## V3Ni3Sb2Te (P3m1)
r2SCAN results
largest atomic moment: 2.22 μB
magnetisation: 0.53 T
size of the spin polarisation at Fermi level: 100 %
lead of parallel spins over the best other order: 8 meV per magnetic atom

## tetragonal Co₂IBr₅ (P4₁2₁2, tetragonal)
r2SCAN+rVV10 results
volume: 32 Å³ per atom